Calculated properties

* D019 SnV3 (P63/mmc, hexagonal), at 8 GPa: MS2 density of electronic states g(E) within roughly 0.2 eV on either side of the Fermi level 1.082 states/eV per atom